First-principles data

With SevenNet-l3i5+D3(BJ) (machine-learned potential), we obtain for a 2D slab of ordered In₀.₇₅Ga₀.₂₅Te₀.₂₅Se₀.₇₅ an E_mix (reference: In₃GaSe₄ and In₃GaTe₄ sheets of the same type) of 2.191 meV per atom.